Calculated properties

Task: estimate the r2SCAN result for the (10-14) face of Sr2CuO2Cl (R-3m).
Answer: surface energy γ 0.56 J/m^2

Q: What does r2SCAN give for the (20-21) face of Ag-Cd-Al compound Ag3CdAl2 (P-6m2)?
A: The surface energy γ is 0.82 J/m^2.

Task: estimate the r2SCAN result for the (102) face of MgSb2S4 (Pnma).
Answer: surface energy γ 0.25 J/m^2

Q: What does r2SCAN give for the (100) surface of Ba3SnS5 (I4/mcm)?
A: The surface energy γ is 0.47 J/m^2.

Q: What does r2SCAN give for the (11-20) face of Hf4Ir2Pd2Sn2SbAs (R3m)?
A: The surface energy γ is 1.80 J/m^2.

Q: What does r²SCAN+rVV10 give for the (111) surface of Na3LiBa4Te4F4 (P-42m)?
A: The surface energy γ is 0.56 J/m^2.

Task: estimate the r2SCAN result for the (02-21) face of magnesium cadmium nitride (Mg45Cd3N32) (R3).
Answer: surface energy γ 1.20 J/m^2

Task: estimate the r2SCAN result for the (101) face of SnGe3O8 (P-421m).
Answer: surface energy γ 0.99 J/m^2

Q: What does r2SCAN give for the (001) surface of Rb4Ir4Pt4Ge3SiAs4 (P4mm)?
A: The surface energy γ is 0.34 J/m^2.

Q: What does r2SCAN give for the (110) face of indium aluminum phosphide (InAl4P5) (Cmc21)?
A: The surface energy γ is 0.87 J/m^2.

Task: estimate the r²SCAN+rVV10 result for the (10-14) face of potassium praseodymium selenide (KPrSe2) (R-3m).
Answer: surface energy γ 0.48 J/m^2

Q: What does r2SCAN give for the (211) face of pyrite FeS2 (no spin) (remark: may be polar)?
A: The surface energy γ is 1.51 J/m^2.

Q: What does r2SCAN give for the (010) face of Hf8C3N4 (C2/m)?
A: The surface energy γ is 1.80 J/m^2.

Task: estimate the r2SCAN result for the (10-1) face of CoAlGeO5 (Cc) (no spin) (remark: may be polar).
Answer: surface energy γ 1.65 J/m^2

Task: estimate the r2SCAN result for the (10-11) surface of NiAs-type MoN (P63/mmc).
Answer: surface energy γ 2.27 J/m^2

Q: What does r2SCAN give for the (103) face of magnesium cadmium tin arsenide (MgCdSn2As4) (I-4)?
A: The surface energy γ is 0.69 J/m^2.